| compound | symmetry | case | theory | result | experimental value |
|---|---|---|---|---|---|
| Hg5Se3Te2 | R3m, rhombohedral | - | r2SCAN | ρ 7.784 g/cm^3; mean nearest-neighbour distance 2.707 Å; lattice parameter along the a axis 4.486 Å; c lattice constant 54.90 Å; ⟨d⟩ from the Hg site to its 4 NNs 2.748 Å | - |
| KTaO3 | Pm-3m | started as P4mm | r2SCAN | ρ 7.006 g/cm^3; mean nearest-neighbour distance 2.160 Å; lattice parameter along the a axis 3.990 Å; minimum Ta–neighbor distance d_min 1.995 Å | density = 7.013 g/cm³ (perovskite type, X-ray cell volume), a = 3.98 Å (cubic) |
| SrAl2O4 | Fd-3m | - | r2SCAN | ρ 4.209 g/cm^3; mean nearest-neighbour distance 2.015 Å; lattice parameter along the a axis 8.657 Å; ⟨d⟩ from the Al site to its 6 NNs 1.979 Å | - |
| NaGaSnS4 | I-4 | - | r2SCAN | ρ 3.093 g/cm^3; mean nearest-neighbour distance 2.372 Å; lattice parameter along the a axis 6.313 Å; c lattice constant 9.152 Å; ⟨d⟩ from the Na site to its 4 NNs 2.786 Å | NaGaSnS4 (cubic): density = 3.069 g/cm³ (X-ray density) |